First-principles data

According to HSE06@PBE, a two-dimensional crystal of PbCl2 has an electron affinity (EA) of 3.99 eV. At the rSCAN level, trigonal CdNiO2 (P3m1, no. 156) shows a magnetic moment of 0.51 μ_B/atom.